According to r²SCAN+rVV10, CuAgIn (Cc, #9) (remark: doubtful: the cell and its end members may not have kept one structure) has an energy of mixing from Ag2In and Cu2In in the C2/c structure of 19.13 meV/atom.